| compound | symmetry | system | method | result |
|---|---|---|---|---|
| Sc2SbAs | R-3m | - | hybrid DFT (HSE06) | density of states within about 0.2 eV of the Fermi level 0.116 states/eV per atom |
| Zr3Ru2Pt | P4/mmm | (001) biaxial strain, ε = +1% | r2SCAN-L | density of states within about 0.2 eV of the Fermi level 0.707 states/eV per atom; mean in-plane stress, positive in tension 1.920 GPa |
| TiIrGa | P63/mmc | - | WC | density of states within about 0.2 eV of the Fermi level 0.603 states/eV per atom |
| Ti4SnSiC2 | P-6m2 | -0.5% [11-20] uniaxial strain | vdW-DF-cx | density of states within about 0.2 eV of the Fermi level 0.407 states/eV per atom |